{"formula": "clean W(110)", "case": "surface W atom (bonded to 10 W, and to C and O of the adsorbate; 0.1 Å above the adsorbate-free surface's top heavy atom; one of 2 alike) beside the adsorbed product of the step CoCp(CO)2 → Co(C5H5)(CO)* + CO*, coverage = 0.88/nm2", "xc": "PBEsol ΔSCF on r²SCAN+rVV10 geometries", "remark": "its lab check passed, but had no case like this; the product may have lower forms", "core-level W 4f7/2 binding energy (from the Fermi level, calibrated to one measured line) [eV]": 31.38, "core-level W 4f7/2 binding-energy shift (relative to the substrate's own line) [eV]": -0.02}